First-principles data

1. ilmenite-type calcium tin oxide, Ga at the Sn position, dopant: Ga, 12.5%: rev-vdW-DF2 cell spin magnetic moment 0.999 μB, largest local spin magnetic moment μ_spin 0.098 μB
2. Sr2SnO4 (space group P42/ncm), Cr substituting for Sn, 1 in 4: vdW-DF2 cell spin magnetic moment 2.001 μB, largest local spin magnetic moment μ_spin 1.882 μB
3. AgGeAsO5 (space group C2/c), neutral As vacancy, 32-atom cell: DFT-LDA cell spin magnetic moment 0.996 μB, largest local spin magnetic moment μ_spin 0.251 μB
4. CaMoO4 (space group I41/amd), Nb substituting for Mo, 1 in 6: LDA+U cell spin magnetic moment 1 μB, largest local spin magnetic moment μ_spin 0.197 μB